r2SCAN run on ZrO2 (Pca2₁), stress-free, uniform polarization reversal with the polar and spacer layers swapping roles (remark: not checked against measurements; another path to the same state is lower) finished: polarisation switching barrier = 79.2 meV per formula unit